L12 Ni₃Mn in No. 221 by r²SCAN => density of states within about 0.2 eV of the Fermi energy 0.466 states/eV per atom, spin polarisation near the Fermi level -29.47 %, maximum spin magnetic moment on a single atom 3.542 μ_B [experiment: ordered moment 3.18 μB (Cu3Au type, ordered, for Mn, 298 K, neutron diffraction)]
rhombohedral ordered Mg₀.₅Cd₀.₅Se in No. 160 by PBE => softest optical mode frequency at q = 0 (negative if unstable) 44.60 cm-1
orthorhombic HfSnO₄ in No. 31, P = 20 GPa by PBE => calculated smallest direct gap 3.208 eV
hexagonal BiTaTe₄ in No. 187, under uniaxial strain of -2.25% in the [112̄0] direction by optB88-vdW => density of states within about 0.2 eV of the Fermi energy 0.866 states/eV per atom
hexagonal Mg₂ZnO₃ in No. 194 by PBEsol => energy difference ΔE with respect to the P3̄m1 ordered configuration -4.100 meV atom⁻¹
MgScAgTl in F-43m by PBEsol => mean atomic volume 20.2 Å³ per atom
Na2S in P63/mmc, at 8 GPa by PBEsol+D3(BJ) => m_e* 0.26 mₑ
cubic ordered NaBr₀.₇₅Cl₀.₂₅ in No. 221 by PBE => m_e* 0.34 mₑ
MgMnCr4O8 in I-4m2 by PBE+U => maximum spin magnetic moment on a single atom 4.560 μ_B
rhombohedral ordered Ga₀.₄Al₀.₆P₀.₂Sb₀.₈ in No. 160 by revTPSS => calculated smallest direct gap 0.189 eV
tetragonal Y₂RhZn in No. 123, +3% biaxial strain parallel to (001) by WC => average of the two in-plane principal stresses (tension taken as positive) 3.684 GPa
ScInN2 in P4/mmm by PBEsol (remark: doubtful) => static k value 62.6
tetragonal ordered KTa₀.₅Nb₀.₅O₃ in No. 99, -2% biaxial strain parallel to (001) by HSE06@PBE => calculated VBM–CBM gap 3.63 eV [experiment: unstrained KTa0.5Nb0.5O3 (alloy): band gap 3.6 eV]
orthorhombic HfGeSi₂O₈ in No. 47, P = 10 GPa by r²SCAN => mean atomic volume 9.1 Å³ per atom
monoclinic ordered Sn₀.₆Si₀.₄ in No. 8 by r²SCAN => calculated VBM–CBM gap 0.34 eV
orthorhombic NaNO₂ in No. 44, +2% strain along [010], no Poisson relaxation by PBEsol+D3 => m_e* 2.99 mₑ